Calculated properties

Crystal; Space group; System; Theory; Calculated band gap [eV]
BaPbI; R-3m, no. 166; +3% strain applied along the [11-20] axis; HSEsol; 0.0